Calculated properties

We ran r²SCAN+rVV10 on a Cl atom (bonded to Al, and to Hf of the surface) of intact adsorbed AlMe2Cl on a-HfO2 (6.7 F/nm²) (coverage = 0.84/nm2) (remark: one small patch, and a learned potential made the glass; the surface is metastable, as it has a lower form) and found that its bonded Cl–Al distance is 2.28 Å, its distance from adsorbate Cl to the bonded surface Hf atom is 2.66 Å and its height relative to the topmost heavy atom of the surface before adsorption is -1.1 Å.

When a Cl atom (bonded to Al, and to Zr of the surface; one of 2 alike) of intact adsorbed AlCl3 on bare (-111) surface of monoclinic ZrO2 (coverage = 0.75/nm2) is calculated with r²SCAN+rVV10 (remark: at best metastable, as a reacted form is lower), the bonded Cl–Al distance is 2.20 Å, the distance from adsorbate Cl to the bonded surface Zr atom is 2.79 Å and the height relative to the topmost heavy atom of the surface before adsorption is 1.8 Å.